Crystal & Case & Method & Remark & Result \\
\hline
bare Ru(0001) & C atom (bonded to H, 2 C and Hf; one of 5 alike) of intact adsorbed HfCp2Cl2, coverage 0.99 per nm² & RPBE ΔSCF on r2SCAN+rVV10 geometries & not checked against measurements; partly dissociated, with a bond stretched by over 18% & core-level C 1s binding-energy shift (relative to C bonded to H, 2 C and Hf in gaseous HfCp2Cl2, after adding the adsorbate-free surface's work function) -1.14 eV \\
aminated monoclinic HfO$_{2}$(001) with 3.8 × 10¹⁴ cm⁻² bridging NH$_{2}$ and 3.8 × 10¹⁴ cm⁻² bridging OH & C atom (bonded to 3 F and C; one of 2 alike) of intact adsorbed hexafluoroacetylacetone (enol), θ = 0.95 nm⁻² & PBEsol ΔSCF on r2SCAN+rVV10 geometries & not checked against measurements; the surface is metastable, as it has a lower form; at best metastable, as a reacted form is lower; a bond of the surface opens & C 1s binding energy shift referenced to gas-phase 1,1,1,5,5,5-hexafluoro-2,4-pentanedione (C bonded to 3 F and C), mean over 2 such atoms -2.53 eV \\
(0001)-oriented wurtzite-phase ZnO, surface-hydroxylated to 5.6 bridging OH groups/nm² & C atom (bonded to 3 H and N; C-N 1.45 Å; one of 4 alike) of intact adsorbed HfCp(NMe2)3, θ = 0.92 nm⁻² & PBEsol ΔSCF on r2SCAN+rVV10 geometries & not checked against measurements; the slab has an unscreened polarization field; partly dissociated, with a bond stretched by over 18%; a bond of the surface opens & carbon 1s binding energy relative to that of C bonded to 3 H and one N in cyclopentadienyl tris(dimethylamino)hafnium vapour -2.73 eV \\
α-cristobalite SiO$_{2}$(101) surface with 4.9 single silanol groups per nm² & C atom (in C2H6Al; bonded to 3 H and C) of the adsorbed product of the step O-AlEt2* → O-AlHEt* + CH2=CH2 (earlier: AlEt3 monomer binds at O-H and loses Et as C2H6), θ = 0.61 nm⁻² & HSE06 ΔSCF on r2SCAN+rVV10 geometries & not checked against measurements; the product may have lower forms & ΔBE(C 1s) vs. C bonded to 3 H and C in AlEt3(g) -0.69 eV \\
clean Ni(111) & C atom (in C2H5; bonded to 2 H and C, and to 3 Ni of the surface) of the adsorbed product of the step ZnEt2 → ZnEt* + Et*, θ = 1.20 nm⁻² & PBEsol ΔSCF on r2SCAN+rVV10 geometries & not checked against measurements; the product may have lower forms & C 1s core-level shift vs. C bonded to 3 H and C in gaseous DEZ (adsorbate-free surface work function added) -0.93 eV \\
bare, unpassivated amorphous Al$_{2}$O$_{3}$ & C atom (in C3H9Si; bonded to 3 H and Si; one of 3 alike) of reacted SiMe3Cl (split into C3H9Si (on O) and Cl (on Al)), θ = 0.90 nm⁻² & HSE06 ΔSCF on r2SCAN+rVV10 geometries & not checked against measurements; one small patch, and a learned potential made the glass; other products may be lower & C 1s BE shift referenced to C attached to 3 H and one Si in chlorotrimethylsilane vapor -0.50 eV \\
bare, unpassivated (111) Cu$_{2}$O & C atom (in C5HF6O2; bonded to 3 F and C; one of 2 alike) of reacted hexafluoroacetylacetone (enol) (split into C5HF6O2 (on Cu) and H (on O)), θ = 0.81 nm⁻² & PBEsol ΔSCF on r2SCAN+rVV10 geometries & not checked against measurements; another termination may be more stable; the surface is metastable, as it has a lower form; includes a rearrangement of the slab; other products may be lower; less sure, as electrons probably drifted into a level that the hole pulls down & C 1s binding energy shift referenced to gas-phase 1,1,1,5,5,5-hexafluoro-2,4-pentanedione (C bonded to 3 F and C), mean over 2 such atoms -1.62 eV \\
4H-SiC slab with SiO$_{2}$-covered polar surfaces & C atom (bonded to 1 Cl at 1.77 Å and 3 Si at 1.87 to 1.88 Å; bonded to the added Cl; 1.0 Å into the 4H-SiC from the interface at the C face (000-1) of 4H-SiC) at a C dangling bond (backed by three Si) with added Cl (charge 0; 0.1 Å into the 4H-SiC from the interface at the C face (000-1) of 4H-SiC) in a stack & HSE06 ΔSCF & atoms' shifts narrowly missed their lab check; one small model of the interface & C 1s XPS chemical shift from the mean binding energy in the defect-free 4H-SiC interior 1.46 eV \\
bare, unpassivated (110) RuAl & C atom (bonded to 3 H and C; one of 4 alike) of intact adsorbed SiH3(NiPr2), θ = 1.00 nm⁻² & PBEsol ΔSCF on r2SCAN+rVV10 geometries & not checked against measurements; at best metastable, as a reacted form is lower; the hole is probably overscreened in this small cell & C 1s binding energy shift with respect to C bound to 3 H and another C in gaseous SiH$_{3}$(NiPr$_{2}$) (adsorbate-free surface's work function added) -0.72 eV \\
bare, unpassivated (110) GaAs & C atom (bonded to 3 H and C; one of 3 alike) of intact adsorbed GaEt3, θ = 0.74 nm⁻² & HSE06 ΔSCF on r2SCAN+rVV10 geometries & not checked against measurements; at best metastable, as a reacted form is lower & C 1s core-level shift with respect to C bound to 3 H and one C in gas-phase triethylgallium -1.24 eV \\
β-Si$_{3}$N$_{4}$(0001) slab terminated by 6.0 NH$_{2}$ and 6.0 NH per square nanometer of surface & C atom (in a molecule with no bond to the surface; bonded to 3 H and C; one of 4 alike) of intact adsorbed Hf(NEtMe)4, θ = 0.67 nm⁻² & r2SCAN ΔSCF on r2SCAN+rVV10 geometries & not checked against measurements & BE(C 1s) − BE(C 1s of C bonded to 3 H and one C in Hf(NEtMe)4 gas) -0.49 eV; initial-state part of the C 1s binding-energy shift relative to C bonded to 3 H and C in gas-phase Hf(NEtMe)4 0.07 eV; screening contribution to the C 1s CLS relative to gas-phase TEMAHf (C bonded to 3 H and C) -0.56 eV \\
bare Pnma-NiSi(010) (shortest cell edge along b) & C atom (bonded to H, 2 C and Ru; one of 4 alike) of intact adsorbed Ru(EtCp)2, θ = 0.44 nm⁻² & PBEsol ΔSCF on r2SCAN+rVV10 geometries & not checked against measurements; the thin slab distorts; the surface is metastable, as it has a lower form; partly dissociated, with a bond stretched by over 18% & core-level C 1s binding-energy shift (relative to C bonded to H, 2 C and Ru in gaseous Ru(EtCp)2, a mean over 4 such atoms, after adding the adsorbate-free surface's work function) -0.44 eV \\
bare, unpassivated (100) MgO & C atom (in C2H6Al; bonded to 3 H and Al; one of 2 alike) of the adsorbed product of the step AlMe3 → AlMe2* + Me*, θ = 0.71 nm⁻² & PBEsol ΔSCF on r2SCAN+rVV10 geometries & not checked against measurements; the product may have lower forms & shift in C 1s binding energy from that of C bonded to 3 H and Al in gaseous trimethylaluminum (TMA) -1.82 eV \\
unpassivated diamond (100) 2×1 with symmetric dimers & C atom (bonded to H and 2 C, and to C of the surface; one of 3 alike) of intact adsorbed pyridine, θ = 0.99 nm⁻² & PBEsol ΔSCF on r2SCAN+rVV10 geometries & not checked against measurements & shift in C 1s binding energy relative to C with H and 2 C neighbours in gas-phase pyridine, averaged over 3 such atoms -0.29 eV \\
p(2×2)-O/Ir(111) (0.25 ML, fcc hollow) & C atom (bonded to O and Co, and to 3 Ir of the surface) of intact adsorbed Co(CO)3(NO), θ = 0.98 nm⁻² & RPBE ΔSCF on r2SCAN+rVV10 geometries & not checked against measurements; partly dissociated, with a bond stretched by over 18%; at best metastable, as a reacted form is lower & C 1s CLS with the bare substrate's work function added, vs. gaseous Co(CO)$_{3}$(NO) (C site bonded to O and Co) -2.84 eV \\
hydroxylated monoclinic ZrO$_{2}$($\bar{1}$11) surface (4.5 bridging OH/nm²) & C atom (bonded to 2 H and 2 C; one of 2 alike) of intact adsorbed BuPO3H2, θ = 0.75 nm⁻² & r2SCAN ΔSCF on r2SCAN+rVV10 geometries & not checked against measurements; at best metastable, as a reacted form is lower & core-level C 1s binding-energy shift (relative to C bonded to 2 H and 2 C in gaseous BuPO3H2, a mean over 2 such atoms) -0.63 eV; initial-state part of the C 1s shift (relative to C bonded to 2 H and 2 C in gaseous BuPO3H2, a mean over 2 such atoms) 0.01 eV; final-state (screening) part of the C 1s shift (relative to C bonded to 2 H and 2 C in gaseous BuPO3H2, a mean over 2 such atoms) -0.64 eV \\
clean Cu(111) & C atom (bonded to 3 H and N; one of 4 alike) of intact adsorbed SiH2(NMe2)2, θ = 1.14 nm⁻² & PBEsol ΔSCF on r2SCAN+rVV10 geometries & not checked against measurements; the hole is probably overscreened in this small cell & core-level C 1s binding-energy shift (relative to C bonded to 3 H and N in gaseous SiH2(NMe2)2, after adding the adsorbate-free surface's work function) -0.45 eV \\
clean Ti(0001) & C atom (in C2H5O; bonded to 2 H, O and C) of reacted EtOH (split into C2H5O (on Ti) and H (on Ti)), θ = 0.84 nm⁻² & PBEsol ΔSCF on r2SCAN+rVV10 geometries & not checked against measurements; other products may be lower & core-level C 1s binding-energy shift (relative to C bonded to 2 H, O and C in gaseous EtOH, after adding the adsorbate-free surface's work function) -1.29 eV \\
anatase TiO$_{2}$(001) hydroxylated to 4.7 terminal OH groups/nm² & C atom (bonded to H, N and C; one of 2 alike) of intact adsorbed pyridine, θ = 0.78 nm⁻² & PBEsol ΔSCF on r2SCAN+rVV10 geometries & not checked against measurements; the real surface's full reconstruction is left out & shift in C 1s binding energy from C bonded to H, N and C in gaseous pyridine -0.19 eV \\
clean C54 TiSi$_{2}$(001) surface & C atom (in C3H8N; bonded to 2 H, N and C) of reacted Ti(NEtMe)4 (split into C9H24N3Ti (on Si and Ti) and C3H8N (on Ti)), θ = 0.64 nm⁻² & r2SCAN ΔSCF on r2SCAN+rVV10 geometries & not checked against measurements; the thin slab distorts; the surface is metastable, as it has a lower form; other products may be lower & core-level C 1s binding-energy shift (relative to C bonded to 2 H, N and C in gaseous Ti(NEtMe)4, after adding the adsorbate-free surface's work function) -1.50 eV; initial-state part of the C 1s shift (relative to C bonded to 2 H, N and C in gaseous Ti(NEtMe)4, after adding the adsorbate-free surface's work function) 0.41 eV; final-state (screening) part of the C 1s shift (relative to C bonded to 2 H, N and C in gaseous Ti(NEtMe)4, after adding the adsorbate-free surface's work function) -1.91 eV \\
clean W(110) & C atom (in C6H6N; bonded to H and 2 C, and to W of the surface; C-C 1.43 to 1.46 Å, C-surface W 2.49 Å) of the adsorbed product of the step aniline → NHPh* + H* (aniline dissociates at a bond to H), θ = 0.88 nm⁻² & PBEsol ΔSCF on r2SCAN+rVV10 geometries & not checked against measurements; the product may have lower forms & core-level C 1s binding-energy shift (relative to C bonded to H and 2 C in gaseous aniline, C-C 1.39 to 1.40 Å, after adding the adsorbate-free surface's work function) -0.44 eV \\
OH- and H-passivated Si(100)-2×1 (one of each per dimer, OH lining one side of the row and H the other) & C atom (in C12H31MoN4; bonded to 3 H and N; C-N 1.46 Å; one of 2 alike) of reacted Mo(NtBu)2(NMe2)2 (turned into C12H31MoN4 (with H from the slab, on O)), θ = 0.42 nm⁻² & PBEsol ΔSCF on r2SCAN+rVV10 geometries & not checked against measurements; the surface is metastable, as it has a lower form; other products may be lower & C 1s CLS vs. C bonded to 3 H and N in gaseous Mo(N-t-Bu)2(NMe2)2 -1.24 eV \\
amorphous InGaZnO4 with 6.9 OH per nm² & C atom (bonded to 2 H, C and Zn; one of 2 alike) of intact adsorbed ZnEt2, coverage 0.43 per nm² & PBEsol ΔSCF on r2SCAN+rVV10 geometries & not checked against measurements; one small patch, and a learned potential made the glass; the surface is metastable, as it has a lower form & core-level binding-energy shift of C 1s with respect to C bonded to 2 H, C and Zn in ZnEt2 vapor -1.32 eV \\